optB88-vdW+U predicts that manganese selenide (#36) has a computed E_gap of 2.69 eV. In the lab, MnSe (NaCl type, Fm-3m) shows a band gap of 2.5 eV. PET-OMat-S (machine-learned potential) predicts that CuAlAsCl (#160) ((0001) in-plane biaxial strain of +2.4%) has a V/N of 23.2 Å³ per atom. PBEsol gives TaNb2V2N5 (#160) (remark: doubtful: it includes the strain energy of another functional's geometry) a heat of formation of -1.09 eV/atom. CHGNet 0.3.0 (machine-learned potential) gives trigonal Te (P3121) (+1% biaxial strain in the (0001) plane) (remark: doubtful: it relaxed to a cell whose proportions differ from the given one's by over 8%) a softest optical mode frequency at q = 0 (negative if unstable) of 14.47 cm⁻¹.